compound; case; functional; remark; result
polar o-Hf0.75Zr0.25O2 with 3.12% of the cations replaced by Ba and 1.56% of the O sites left vacant as compensation; cell relaxed to zero stress, single Hf23Zr8BaO63 SQS, all units switched together via the tetragonal structure; r²SCAN+rVV10; not checked against measurements; "polarization reversal barrier 76.8 meV per formula unit; energy offset of the reversed-polarization state from the starting state, without dopant migration 52.5 meV per formula unit; ½ΔP on switching, c-axis component 48.6 μC cm⁻²"
amorphous SiO2 with 4.1 OH per nm²; "band of the Si-O stretch of O bonded to Hf and Si (the lower in wavenumber of 2 such; one mode per cell) at the reacting site after the step O-H* + O-Hf(OH)3* → (O)2Hf(OH)2* + H2O (earlier: HfCl4 binds at O-H and loses Cl as HCl, then H2O replaces the grafted group's Cl with OH, releasing HCl (three times)), 1.5 nm² cell"; DFT (PBEsol); "one small patch, and a learned potential made the glass; the product may have lower forms"; mean length of the bonds involved in the stretch 1.613 angstrom
monoclinic hafnium(IV) oxide; Ti_Hf–Sn_Hf, charge +1, spin 1/2, about C1 symmetry, nucleus: Sn with 7 O at 2.03 to 2.37 Å, part of the defect, 2.27 Å from the atom with the most spin; PBEsol on HSE06 geometries; the isotropic part lacks core polarization; "isotropic component of the tin-119 hyperfine tensor 109 MHz; ¹¹⁹Sn dipolar hyperfine coupling T (A∥ = a_iso + 2T) 2.64 MHz"
clean Mo(110); band of the symmetric Mo-F stretch of F bonded to three Mo (one mode per cell) at the reacting site after the step WF6 → WF5* + F*, cell covering 1.1 square nanometres; rev-vdW-DF2; the product may have lower forms; mean length of the bonds involved in the stretch 2.192 angstrom